Computed values

r2SCAN+rVV10 + harmonic transition-state theory on rescaled r2SCAN geometries and vibrations predicts that F interstitial migration in tetragonal Ta$_4$N$_3$ (space group I4/mmm) (F onto N site with N pushed out, along the fastest direction, D nearly isotropic) (remark: not checked against measurements) has a base-10 logarithm of the diffusivity D (m²/s) at 100 °C of -41.6, a base-10 logarithm of the diffusivity D (m²/s) at 400 °C of -26.0, a base-10 logarithm of the diffusivity D (m²/s) at 800 °C of -18.8, an activation energy for diffusion from the Arrhenius slope at 400 °C of 2.58 eV and a log10 of the diffusion pre-exponential factor D$_0$ (m²/s) at 400 °C of -6.7.

r2SCAN + harmonic transition-state theory gives S migration by the interstitial mechanism in MoN (space group Pnma) (at rest S takes a site of N and pushes that atom out, in the fastest direction, along [010]) (remark: not checked against measurements; the small cell strains the interstitial, raising its energy; the barrier along one axis is at rougher settings; a lower path may have been missed; most of the impurity would be trapped at vacancies, so a measured diffusivity would be lower) a base-10 logarithm of the diffusivity D (m²/s) at 100 °C of -68.3, a base-10 logarithm of the diffusivity D (m²/s) at 400 °C of -41.1, a base-10 logarithm of the diffusivity D (m²/s) at 800 °C of -28.4, an activation energy for diffusion from the Arrhenius slope at 400 °C of 4.52 eV and a log10 of the diffusion pre-exponential factor D$_0$ (m²/s) at 400 °C of -7.2.

r2SCAN + harmonic transition-state theory predicts that C interstitial migration in trigonal ditantalum nitride (space group P-31m) (kick-out configuration with C in place of N at the energy minimum, transport in the fastest direction, lying within the (001) plane) (remark: not checked against measurements; the lowest interstitial has a host atom off its site, which may take a high barrier to reach; in the undisturbed crystal it would dissolve less, bind to vacancies more strongly and perhaps move faster; reaching this path from the most stable site may cost more) has a base-10 logarithm of the diffusivity D (m²/s) at 100 °C of -50.3, a base-10 logarithm of the diffusivity D (m²/s) at 400 °C of -31.1, a base-10 logarithm of the diffusivity D (m²/s) at 800 °C of -22.3, an activation energy for diffusion from the Arrhenius slope at 400 °C of 3.18 eV and a log10 of the diffusion pre-exponential factor D$_0$ (m²/s) at 400 °C of -7.3.

RPBE + harmonic transition-state theory on rescaled r2SCAN geometries and vibrations predicts that P interstitial migration in hexagonal titanium (space group P6$_3$/mmc) (easiest diffusion direction, lying in (001)) (remark: not checked against measurements; most of the impurity would be trapped at vacancies, so a measured diffusivity would be lower; reaching this path from the most stable site may cost more) has a base-10 logarithm of the diffusivity D (m²/s) at 100 °C of -16.0, a base-10 logarithm of the diffusivity D (m²/s) at 400 °C of -11.4, a base-10 logarithm of the diffusivity D (m²/s) at 800 °C of -9.2, an activation energy for diffusion from the Arrhenius slope at 400 °C of 0.77 eV and a log10 of the diffusion pre-exponential factor D$_0$ (m²/s) at 400 °C of -5.6.

RPBE + harmonic transition-state theory on rescaled r2SCAN geometries and vibrations predicts that an excess fluorine atom in a-Ti$_{42}$C$_{17}$N$_{41}$ (avg. over cells, w/o tunneling) (remark: not checked against measurements; a site's energy may be too low, if the glass itself settled; a cell of the glass isn't fully settled; the settled glass's own saddles weren't calculated, which makes the barrier unsure; a most stable site has a host atom moved to another place, and a lower one may have been missed; the glass itself settled at a site, which makes this unsure; for H in metallic glasses such barriers are mostly above the measured ones; a learned potential made the glass; may be off by several orders of magnitude) has a decimal logarithm of diffusivity D in m²·s⁻¹ at T = 25 °C of -48.7, a decimal logarithm of diffusivity D in m²·s⁻¹ at T = 100 °C of -40.3 and a decimal logarithm of diffusivity D in m²·s⁻¹ at T = 400 °C of -25.4.

r2SCAN+rVV10 + harmonic transition-state theory on rescaled r2SCAN geometries and vibrations gives N interstitial migration in hexagonal pentatitanium trisilicide (space group P6$_3$/mcm) (along the slowest direction, in the (001) plane) (remark: not checked against measurements) a base-10 logarithm of the diffusivity D (m²/s) at 100 °C of -66.8, a base-10 logarithm of the diffusivity D (m²/s) at 400 °C of -39.4, a base-10 logarithm of the diffusivity D (m²/s) at 800 °C of -26.7, an activation energy for diffusion from the Arrhenius slope at 400 °C of 4.54 eV and a log10 of the diffusion pre-exponential factor D$_0$ (m²/s) at 400 °C of -5.4.

RPBE + harmonic transition-state theory on rescaled r2SCAN geometries and vibrations predicts that S migration by the interstitial mechanism in TiAl3 (space group I4/mmm) (in the slowest direction, along [001]) (remark: not checked against measurements; one saddle of the network is mostly a move of host atoms, with an assumed prefactor; most of the impurity would be trapped at vacancies, so a measured diffusivity would be lower) has a base-10 logarithm of the diffusivity D (m²/s) at 100 °C of -18.5, a base-10 logarithm of the diffusivity D (m²/s) at 400 °C of -12.3, a base-10 logarithm of the diffusivity D (m²/s) at 800 °C of -9.4, an activation energy for diffusion from the Arrhenius slope at 400 °C of 1.03 eV and a log10 of the diffusion pre-exponential factor D$_0$ (m²/s) at 400 °C of -4.5.

PBEsol + harmonic transition-state theory on rescaled r2SCAN geometries and vibrations predicts that B interstitial migration in cubic niobium carbide (space group Fm-3m) (remark: not checked against measurements; most of the impurity would be trapped at vacancies, so a measured diffusivity would be lower) has a base-10 logarithm of the diffusivity D (m²/s) at 100 °C of -27.1, a base-10 logarithm of the diffusivity D (m²/s) at 400 °C of -18.1, a base-10 logarithm of the diffusivity D (m²/s) at 800 °C of -13.9, an activation energy for diffusion from the Arrhenius slope at 400 °C of 1.50 eV and a log10 of the diffusion pre-exponential factor D$_0$ (m²/s) at 400 °C of -6.9.

r2SCAN + harmonic transition-state theory predicts that Ar migration by the interstitial mechanism in WC (space group P-6m2) (at rest Ar takes a site of C and pushes that atom out, in the fastest direction, nearly isotropic) (remark: not checked against measurements; the small cell strains the interstitial, raising its energy; the small cell strains the saddle, raising its energy; most of the impurity would be trapped at vacancies, so a measured diffusivity would be lower) has a base-10 logarithm of the diffusivity D (m²/s) at 100 °C of -46.9, a base-10 logarithm of the diffusivity D (m²/s) at 400 °C of -29.1, a base-10 logarithm of the diffusivity D (m²/s) at 800 °C of -20.8, an activation energy for diffusion from the Arrhenius slope at 400 °C of 2.96 eV and a log10 of the diffusion pre-exponential factor D$_0$ (m²/s) at 400 °C of -6.9.

PBEsol + harmonic transition-state theory on rescaled r2SCAN geometries and vibrations gives Ar interstitial migration in orthorhombic dinickel silicide (space group Pnma) (stable site: Ar in place of Si, Si pushed out, slowest path, the [001] direction) (remark: not checked against measurements; the whole cell distorts with the interstitial, so it may depend much on the cell's size; the small cell strains the interstitial, raising its energy; the small cell strains the saddle, raising its energy; one hop wasn't confirmed by a DFT saddle, so a barrier may be higher; a lower path may have been missed; most of the impurity would be trapped at vacancies, so a measured diffusivity would be lower; reaching this path from the most stable site may cost more) a base-10 logarithm of the diffusivity D (m²/s) at 100 °C of -19.9, a base-10 logarithm of the diffusivity D (m²/s) at 400 °C of -14.1, a base-10 logarithm of the diffusivity D (m²/s) at 800 °C of -11.4, an activation energy for diffusion from the Arrhenius slope at 400 °C of 0.95 eV and a log10 of the diffusion pre-exponential factor D$_0$ (m²/s) at 400 °C of -6.9.

PBEsol + harmonic transition-state theory on rescaled r2SCAN geometries and vibrations predicts that C interstitial migration in tetragonal iridium oxide (space group P4$_2$/mnm) (ground state C_O with the O atom pushed out, slow direction lying in (001)) (remark: not checked against measurements; most of the impurity would be trapped at vacancies, so a measured diffusivity would be lower) has a base-10 logarithm of the diffusivity D (m²/s) at 100 °C of -38.2, a base-10 logarithm of the diffusivity D (m²/s) at 400 °C of -24.1, a base-10 logarithm of the diffusivity D (m²/s) at 800 °C of -17.5, an activation energy for diffusion from the Arrhenius slope at 400 °C of 2.35 eV and a log10 of the diffusion pre-exponential factor D$_0$ (m²/s) at 400 °C of -6.5.

r2SCAN+rVV10 + harmonic transition-state theory on rescaled r2SCAN geometries and vibrations gives H migration by the interstitial mechanism in Ta5N6 (space group P63/mcm) (no tunneling, in the fastest direction, along [001]) (remark: not checked against measurements; the real crystal is probably full of vacancies, unlike this ideal one; most of the impurity would be trapped at vacancies, so a measured diffusivity would be lower) a base-10 logarithm of the diffusivity D (m²/s) at 100 °C of -28.4, a base-10 logarithm of the diffusivity D (m²/s) at 400 °C of -18.3, a base-10 logarithm of the diffusivity D (m²/s) at 800 °C of -13.6, an activation energy for diffusion from the Arrhenius slope at 400 °C of 1.68 eV and a log10 of the diffusion pre-exponential factor D$_0$ (m²/s) at 400 °C of -5.7.

RPBE + harmonic transition-state theory on rescaled r2SCAN geometries and vibrations predicts that Ar interstitial migration in tetragonal Al$_3$Ru$_2$ (space group I4/mmm) (transport along [001], the axis of lowest mobility) (remark: not checked against measurements; the small cell strains the interstitial, raising its energy; the small cell strains the saddle, raising its energy; a lower path may have been missed; most of the impurity would be trapped at vacancies, so a measured diffusivity would be lower) has a base-10 logarithm of the diffusivity D (m²/s) at 100 °C of -27.9, a base-10 logarithm of the diffusivity D (m²/s) at 400 °C of -17.9, a base-10 logarithm of the diffusivity D (m²/s) at 800 °C of -13.5, an activation energy for diffusion from the Arrhenius slope at 400 °C of 1.63 eV and a log10 of the diffusion pre-exponential factor D$_0$ (m²/s) at 400 °C of -5.8.

PBEsol + harmonic transition-state theory on rescaled r2SCAN geometries and vibrations predicts that C migration by the interstitial mechanism in TaSi2 (space group P6222) (in the slowest direction, within the (001) plane) (remark: not checked against measurements; most of the impurity would be trapped at vacancies, so a measured diffusivity would be lower) has a base-10 logarithm of the diffusivity D (m²/s) at 100 °C of -15.7, a base-10 logarithm of the diffusivity D (m²/s) at 400 °C of -11.3, a base-10 logarithm of the diffusivity D (m²/s) at 800 °C of -9.2, an activation energy for diffusion from the Arrhenius slope at 400 °C of 0.75 eV and a log10 of the diffusion pre-exponential factor D$_0$ (m²/s) at 400 °C of -5.7.

r2SCAN+rVV10 + harmonic transition-state theory on rescaled r2SCAN geometries and vibrations gives O interstitial migration in hexagonal hafnium diboride (space group P6/mmm) (parallel to [001], where diffusion is fastest) (remark: not checked against measurements; most of the impurity would be trapped at vacancies, so a measured diffusivity would be lower) a base-10 logarithm of the diffusivity D (m²/s) at 100 °C of -19.9, a base-10 logarithm of the diffusivity D (m²/s) at 400 °C of -13.6, a base-10 logarithm of the diffusivity D (m²/s) at 800 °C of -10.7, an activation energy for diffusion from the Arrhenius slope at 400 °C of 1.04 eV and a log10 of the diffusion pre-exponential factor D$_0$ (m²/s) at 400 °C of -5.8.

RPBE + harmonic transition-state theory on rescaled r2SCAN geometries and vibrations gives C interstitial migration in hexagonal tantalum nitride (space group P-62m) (ground state C_N with the N atom pushed out, slow direction lying in (001)) (remark: not checked against measurements; the lowest interstitial has a host atom off its site, which may take a high barrier to reach; in the undisturbed crystal it would dissolve less, bind to vacancies much more strongly and perhaps move faster; one saddle of the network is mostly a move of host atoms, with an assumed prefactor; a lower path may have been missed; most of the impurity would be trapped at vacancies, so a measured diffusivity would be lower; reaching this path from the most stable site may cost more) a base-10 logarithm of the diffusivity D (m²/s) at 100 °C of -69.2, a base-10 logarithm of the diffusivity D (m²/s) at 400 °C of -41.1, a base-10 logarithm of the diffusivity D (m²/s) at 800 °C of -28.1, an activation energy for diffusion from the Arrhenius slope at 400 °C of 4.67 eV and a log10 of the diffusion pre-exponential factor D$_0$ (m²/s) at 400 °C of -6.2.

RPBE + harmonic transition-state theory on rescaled r2SCAN geometries and vibrations predicts that an excess nitrogen atom in a-W$_2$C (avg. over cells, w/o tunneling) (remark: not checked against measurements; a most stable site has a host atom moved to another place, and a lower one may have been missed; the chain of hops may not join up in DFT; for H in metallic glasses such barriers are mostly above the measured ones; a learned potential made the glass; may be off by several orders of magnitude) has a decimal logarithm of diffusivity D in m²·s⁻¹ at T = 25 °C of -49.0, a decimal logarithm of diffusivity D in m²·s⁻¹ at T = 100 °C of -40.4 and a decimal logarithm of diffusivity D in m²·s⁻¹ at T = 400 °C of -25.3.

r2SCAN + harmonic transition-state theory predicts that F interstitial migration in cubic niobium (space group Im-3m) (remark: not checked against measurements) has a base-10 logarithm of the diffusivity D (m²/s) at 100 °C of -15.0, a base-10 logarithm of the diffusivity D (m²/s) at 400 °C of -11.5, a base-10 logarithm of the diffusivity D (m²/s) at 800 °C of -9.9, an activation energy for diffusion from the Arrhenius slope at 400 °C of 0.58 eV and a log10 of the diffusion pre-exponential factor D$_0$ (m²/s) at 400 °C of -7.2.

r2SCAN+rVV10 + harmonic transition-state theory on rescaled r2SCAN geometries and vibrations gives He interstitial migration in cubic cobalt monosilicide (space group P2$_1$3) (remark: not checked against measurements; most of the impurity would be trapped at vacancies, so a measured diffusivity would be lower) a base-10 logarithm of the diffusivity D (m²/s) at 100 °C of -10.9, a base-10 logarithm of the diffusivity D (m²/s) at 400 °C of -9.2, a base-10 logarithm of the diffusivity D (m²/s) at 800 °C of -8.5, an activation energy for diffusion from the Arrhenius slope at 400 °C of 0.27 eV and a log10 of the diffusion pre-exponential factor D$_0$ (m²/s) at 400 °C of -7.2.

r2SCAN + harmonic transition-state theory gives H interstitial migration in tetragonal Ta$_4$N$_5$ (space group I4/m) (direction of lowest diffusivity, approximately isotropic, no quantum tunneling) (remark: not checked against measurements) a base-10 logarithm of the diffusivity D (m²/s) at 100 °C of -32.4, a base-10 logarithm of the diffusivity D (m²/s) at 400 °C of -20.5, a base-10 logarithm of the diffusivity D (m²/s) at 800 °C of -15.0, an activation energy for diffusion from the Arrhenius slope at 400 °C of 1.98 eV and a log10 of the diffusion pre-exponential factor D$_0$ (m²/s) at 400 °C of -5.7.

r2SCAN + harmonic transition-state theory predicts that C interstitial migration in orthorhombic zirconium disilicide (space group Cmcm) (parallel to [001], where diffusion is fastest) (remark: not checked against measurements; the barrier within one plane is at rougher settings; the barrier for three-dimensional diffusion is at rougher settings; one hop wasn't confirmed by a DFT saddle, so a barrier may be higher; most of the impurity would be trapped at vacancies, so a measured diffusivity would be lower) has a base-10 logarithm of the diffusivity D (m²/s) at 100 °C of -21.5, a base-10 logarithm of the diffusivity D (m²/s) at 400 °C of -14.5, a base-10 logarithm of the diffusivity D (m²/s) at 800 °C of -11.3, an activation energy for diffusion from the Arrhenius slope at 400 °C of 1.15 eV and a log10 of the diffusion pre-exponential factor D$_0$ (m²/s) at 400 °C of -5.9.

RPBE + harmonic transition-state theory on rescaled r2SCAN geometries and vibrations gives B interstitial migration in hexagonal vanadium disilicide (space group P6$_2$22) (along the slowest direction, in the (001) plane) (remark: not checked against measurements; most of the impurity would be trapped at vacancies, so a measured diffusivity would be lower; reaching this path from the most stable site may cost more) a base-10 logarithm of the diffusivity D (m²/s) at 100 °C of -35.1, a base-10 logarithm of the diffusivity D (m²/s) at 400 °C of -22.1, a base-10 logarithm of the diffusivity D (m²/s) at 800 °C of -16.1, an activation energy for diffusion from the Arrhenius slope at 400 °C of 2.16 eV and a log10 of the diffusion pre-exponential factor D$_0$ (m²/s) at 400 °C of -5.9.